DFT results

Task: estimate the r2SCAN+D4 result for orthorhombic tellurium dioxide (Pca2_1).
Answer: theoretical density 5.95 g cm⁻³ and energy above the convex hull of competing phases 74 meV atom⁻¹
In experiments on TeO2 (paratellurite, P41212), the density is 6 g/cm³ (293 K).

Q: What does r2SCAN+D4 give for AlBr (Cmcm)?
A: The theoretical density is 2.90 g cm⁻³ and the energy above the convex hull of competing phases is 249 meV atom⁻¹.

Task: estimate the r²SCAN result for ScMnPt2 (P4/mmm).
Answer: theoretical density 12.77 g cm⁻³, energy above the convex hull of competing phases -8 meV atom⁻¹, E_coh 5.70 eV/atom and density of states at the Fermi energy 0.30 per eV per atom

Q: What does PBEsol give for tetragonal AuCu3BaTe2 (P4/nmm)?
A: The theoretical density is 8.60 g cm⁻³, the energy above the convex hull of competing phases is 80 meV atom⁻¹ and the density of states at the Fermi energy is 0.11 per eV per atom.

Q: What does r²SCAN give for tetragonal Cu8Nd7O16 (I4/mmm)?
A: The theoretical density is 7.22 g cm⁻³, the energy above the convex hull of competing phases is 167 meV atom⁻¹ and the density of states at the Fermi energy is 0.17 per eV per atom.

Task: estimate the r²SCAN result for hexagonal Al6RuGe2 (P-62m).
Answer: theoretical density 4.59 g cm⁻³, energy above the convex hull of competing phases 91 meV atom⁻¹, E_coh 4.13 eV/atom and density of states at the Fermi energy 0.25 per eV per atom

Q: What does r²SCAN give for monoclinic AlCo4Fe (C2/m)?
A: The theoretical density is 7.74 g cm⁻³, the energy above the convex hull of competing phases is 57 meV atom⁻¹, the E_coh is 4.72 eV/atom and the density of states at the Fermi energy is 0.73 per eV per atom.

Task: estimate the r2SCAN+rVV10 result for tetragonal InLaTe (P4/nmm).
Answer: theoretical density 6.88 g cm⁻³, energy above the convex hull of competing phases 149 meV atom⁻¹, E_coh 4.29 eV/atom and density of states at the Fermi energy 0.77 per eV per atom

Q: What does r2SCAN+rVV10 give for tetragonal PdRb16Ge7Cl46 (I4/mmm)?
A: The theoretical density is 3.19 g cm⁻³, the energy above the convex hull of competing phases is 4 meV atom⁻¹ and the E_coh is 3.22 eV/atom.

Q: What does r2SCAN+rVV10 give for tetragonal Zn2HgTe2I2 (P-4m2)?
A: The theoretical density is 5.95 g cm⁻³, the energy above the convex hull of competing phases is 25 meV atom⁻¹ and the E_coh is 2.18 eV/atom.

Q: What does vdW-DF-cx give for trigonal Ta3TiS8 (P-3m1)?
A: The theoretical density is 6.27 g cm⁻³, the energy above the convex hull of competing phases is 9 meV atom⁻¹ and the density of states at the Fermi energy is 0.44 per eV per atom.

Q: What does r2SCAN+rVV10 give for orthorhombic HfCuRbTe3 (Cmcm)?
A: The theoretical density is 6.57 g cm⁻³, the energy above the convex hull of competing phases is -14 meV atom⁻¹ and the E_coh is 4.10 eV/atom.